DFT results

When P21/c SrNb2O6(010) on Fm-3m PbTe(110) is calculated with r²SCAN+rVV10 with HSE06 band edges, the valence band lineup (film measured from the substrate) is -3.44 eV.
When La on top of β-Ga2O3(100) is calculated with r2SCAN, the interfacial energy per unit area (γ_int) is -9.27 J/m^2.